Q: What does r2SCAN+rVV10 shifted to the HSE06 gap give for Tl2SrNpS4 (P2/m)?
A: The n(0) is 2.53, the clamped-ion dielectric permittivity ε(∞) is 6.39, the index of refraction n for 589 nm light is 2.80, the long-wavelength birefringence is 0.144, the optical birefringence at 589 nm is 0.190 and the photon energy at which the direct absorption coefficient reaches 1 μm⁻¹ is 2.10 eV.

Q: What does r²SCAN give for CePd2Al8 (C2/m)?
A: The magnetic moment per atom is 0.00 μB per atom.